Calculated properties

Formula & Space group & Functional & Result \\
\hline
La4PdSn8 & Pmm2 & DFT-r2SCAN & La 5d projected DOS at the Fermi level (states/eV per La atom) 0.44; La 4f projected DOS at the Fermi level (states/eV per La atom) 0.064; Pd 4d projected DOS at the Fermi level (states/eV per Pd atom) 0.17; Sn 5s projected DOS at the Fermi level (states/eV per Sn atom) 0.024; Sn 5p projected DOS at the Fermi level (states/eV per Sn atom) 0.29 \\
orthorhombic CsLuCdTe3 & #63 & r2SCAN+rVV10 & effective mass of electrons along the crystallographic a axis 0.19 m_0; m_e* along c 1.0 m_0; electron effective mass along b 4.0 m_0 \\
monoclinic KNaZnTe2 & #15 & r2SCAN+rVV10 & m_e* at 11° from c 0.26 m_0; m_e* (11° from a*) 0.28 m_0; electron effective mass along b 0.29 m_0 \\
C18H17N3S2 & P21 & r2SCAN+rVV10 & electron effective mass 9.70 m_0 \\
orthorhombic V2Mn3Si & #65 & DFT-r2SCAN & net magnetization 0.71 T; Fermi-level spin polarization 48 % \\
orthorhombic C6H14Ge3N2O6 & #18 & r2SCAN+rVV10 & mean atoms-in-molecules (AIM) charge on N -1.18 e; mean atoms-in-molecules (AIM) charge on H 0.13 e; mean atoms-in-molecules (AIM) charge on Ge 2.51 e; mean atoms-in-molecules (AIM) charge on C 0.13 e; mean atoms-in-molecules (AIM) charge on O -1.30 e \\
CuPt-ordered InGaSb2 & R3m & r2SCAN+rVV10 & single-crystal elastic constant C11 88.8 GPa; single-crystal elastic constant C12 30.6 GPa; single-crystal elastic constant C13 27.0 GPa; single-crystal elastic constant C33 99.0 GPa; single-crystal elastic constant C44 24.0 GPa; single-crystal elastic constant C14 -7.6 GPa \\
tetragonal SrNb2Ir2 & #139 & DFT-r2SCAN & unscreened free-electron (Drude) plasma energy 3.63 eV; minimum principal-axis bare plasma energy ħω_p,min 2.98 eV; lowest plasmon frequency 13.82 eV; total solar absorptance of an opaque surface 50 %; visible transmittance T_vis at a film thickness of 10 nm 29 %; width of the hyperbolic frequency range 0.00 eV \\
SrCaSn2O6 & Pmn21 & DFT-r2SCAN & electric field gradient (EFG) V_zz at strontium nuclei -5.67 ×10²¹ V/m²; electric field gradient asymmetry η at the strontium nucleus 0.43; magnitude of the Sr quadrupole coupling constant 41.8 MHz; highest-frequency Sr NQR line 6.86 MHz; electric field gradient (EFG) V_zz at calcium nuclei -2.21 ×10²¹ V/m²; electric field gradient asymmetry η at the calcium nucleus 0.14 \\
tetragonal BaAg2P2 & #139 & DFT-r2SCAN & ε_2^inter(3 eV) 9.6; ε_2^inter(5 eV) 7.9 \\
orthorhombic MnAmS3 & #62 & DFT-r2SCAN & net magnetic moment μ 2.00 μB per atom \\
monoclinic CaMgAu4 & #12 & DFT-r2SCAN & density of states at the Fermi energy 0.32 per eV per atom \\
Cu2Te2O5Cl2 & P-4 & DFT-r2SCAN & ΔH_f -0.95 eV atom⁻¹ \\
monoclinic (C6H8N4)Cl2 & #12 & r2SCAN+rVV10 & single-crystal elastic constant C46 -8.6 GPa \\
tetragonal LaY2Mg5 & #139 & DFT-r2SCAN & local magnetic moment on La -0.05 μ_B; local magnetic moment on Y 0.13 μ_B \\
La8MgCo2 & C2/m & DFT-r2SCAN & V/N 31.8 Å^3/atom \\